Simulation summary

Within HSE06-D3(BJ) on r2SCAN+rVV10 geometries, a parallel bilayer of BN midway between Ab Bc and Ab Ca stacking (under a vertical pressure of 8 GPa, sites lettered from the bottom, anions in capitals) (remark: not checked against measurements; sensitive to the layer spacing, which this method didn't relax) is found to have an energy (enthalpy) relative to Ab Bc stacking of 13.56 meV per unit cell.